First-principles data

Calculations on Ga2AlBAs4(11-20) (P3m1) (7.7 Å film) with PBE+D3(BJ) (remark: doubtful: it includes the strain energy of another functional's geometry) yield a specific surface energy of 0.61 J/m2.
With DFT (PBE), we obtain for C11b tungsten disilicide(110) (9.1 Å film) (remark: doubtful: it includes the strain energy of another functional's geometry) a specific surface energy of 2.24 J/m2.
With DFT (PBEsol), we obtain for the (10-10) surface of PtVSi (P63/mmc) (7.3 Å film) a specific surface energy of 1.84 J/m2.
Calculations on the (100) surface of W3Mo2 (C2/m) (19.5 Å film) with EAM (force field) yield a specific surface energy of 3.01 J/m2.
Calculations on the (110) surface of SrSi2 (I41/amd) (7.7 Å film) with vdW-DF-cx (remark: doubtful: it includes the strain energy of another functional's geometry) yield a specific surface energy of 0.96 J/m2.
With PBE+D3(BJ), we obtain for cubic CsO4Cl(110) (F-43m) (8.6 Å film) (remark: doubtful: the cell's symmetry or starting geometry may have kept it from a lower structure) a specific surface energy of 0.25 J/m2.
Calculations on Zr3TiN2(010) (Amm2) (3.8 Å film) with PET-MAD-S 1.6 (machine-learned potential) yield a specific surface energy of 2.26 J/m2.
Calculations on epsilon-AuSn2(100) (10.4 Å film) with DFT (r2SCAN) yield a specific surface energy of 0.63 J/m2.
Calculations on B1 zinc oxide(110) (6.1 Å film) with PW91 (remark: doubtful: it includes the strain energy of another functional's geometry) yield a specific surface energy of 1.32 J/m2.
Calculations on α-quartz germanium dioxide(0001) (9.4 Å film) with DFT-LDA yield a specific surface energy of 1.15 J/m2.
Calculations on Heusler Co2MnGa(110) (8.0 Å film) with DFT (PBEsol) yield a specific surface energy of 2.48 J/m2.
With EAM (force field), we obtain for L1₁-ordered PtCu(11-20) (5.5 Å film) a specific surface energy of 2.60 J/m2.
With DFT (PBEsol), we obtain for zincblende zinc telluride(110) (17.2 Å film) a specific surface energy of 0.34 J/m2. In the lab, it shows a surface energy of 0.56 J/m² ((110) face, fracture energy, fracture experiments).
With DFT-LDA, we obtain for the (001) surface of InI (Cmcm) (11.7 Å film) (remark: doubtful: it includes the strain energy of another functional's geometry) a specific surface energy of 0.24 J/m2.
Calculations on a (100)-oriented surface of Cs2S3 (dicesium trisulfide) (Cmc21) (7.6 Å film) with DFT (PBEsol) yield a specific surface energy of 0.18 J/m2.
Calculations on the (010) surface of TiVO4 (Cmmm) (13.0 Å film) with DFT (PBEsol) yield a specific surface energy of 0.40 J/m2.
Calculations on alpha-tantalum hemicarbide(10-10) (13.4 Å film) with optB86b-vdW (remark: doubtful: it includes the strain energy of another functional's geometry) yield a specific surface energy of 4.00 J/m2.
Calculations on the (001) surface of GaAl2 (Immm) (17.4 Å film) with revPBE (remark: doubtful: it includes the strain energy of another functional's geometry) yield a specific surface energy of 0.85 J/m2.
Calculations on CdZn2S2Se(100) (I-4m2) (4.0 Å film) with DFT (r2SCAN) yield a specific surface energy of 0.38 J/m2.
With DFT (r2SCAN), we obtain for FeNiB2(010) (Pmc21) (11.7 Å film) (remark: doubtful: it includes the strain energy of another functional's geometry) a specific surface energy of 2.96 J/m2.
Calculations on the (001) surface of Ti3O5 (Cmcm) (4.9 Å film) with DFT (PBE) (remark: doubtful: it includes the strain energy of another functional's geometry) yield a specific surface energy of 0.85 J/m2.
Calculations on Sc5InN6(100) (C2/m) (6.8 Å film) with DFT (PBEsol) yield a specific surface energy of 1.37 J/m2.
Calculations on hcp zinc(10-10) (13.8 Å film) with DFT (PBEsol) (remark: doubtful: it includes the strain energy of another functional's geometry) yield a specific surface energy of 0.96 J/m2. When Zn (P63/mmc) is measured, the mean surface energy is 0.83 J/m² (solid at melting point).
With DFT (PBE), we obtain for ZrTiSi4(110) (F222) (4.2 Å film) (remark: doubtful: it includes the strain energy of another functional's geometry) a specific surface energy of 1.76 J/m2.